Simulation summary

With r²SCAN, we obtain for V3CrGaSe8 [R3m, no. 160] a net magnetic moment of 0.62 μB per atom.
Calculations on MgMo2O5 [Cmcm] with r2SCAN+U yield a net magnetic moment of 0.00 μB per atom.
Calculations on matlockite-type gadolinium oxychloride with r²SCAN yield a net magnetic moment of 0.00 μB per atom.
With r2SCAN+U, we obtain for Cr2Ba2CsF11 [I4/mmm, no. 139] a net magnetic moment of 0.00 μB per atom.
With r2SCAN+U, we obtain for KNiPO4·H2O [Pmn21] a net magnetic moment of 0.00 μB per atom.
Calculations on FeLiP [P4/nmm, no. 129] with r²SCAN yield a net magnetic moment of 0.00 μB per atom.
With r2SCAN+U, we obtain for NiCu3F6 [P-1, no. 2] a net magnetic moment of 0.00 μB per atom.
With r²SCAN, we obtain for Mn5B3 [I4/mcm, no. 140] a net magnetic moment of 1.08 μB per atom.
Calculations on WO2F [C2/c] with r2SCAN+U yield a net magnetic moment of 0.00 μB per atom.
With r²SCAN, we obtain for PtMgSr2O6 [R-3, no. 148] a net magnetic moment of 0.20 μB per atom.
With r²SCAN, we obtain for CuLu2O4 [I4/mmm, no. 139] a net magnetic moment of 0.00 μB per atom.
With r2SCAN+U, we obtain for triplite (manganese(II) phosphate fluoride) a net magnetic moment of 0.00 μB per atom.